{"formula": "ScLiK2P2", "sg": "Ibam", "xc": "r2SCAN + spin-orbit coupling", "E_g (r2SCAN+SOC) [eV]": 1.59}
{"formula": "Mg2TeS4", "sg": "Fdd2", "xc": "r2SCAN + spin-orbit coupling", "E_g (r2SCAN+SOC) [eV]": 1.21}